H⁺ elimination from WHF$_2$⁺ in vacuum to yield WF$_2$ by ωB97M-V//ωB97X-D3(BJ) (remark: not checked against measurements; a ground state's spin is unsure) => dissociation energy at 0 K 7.65 eV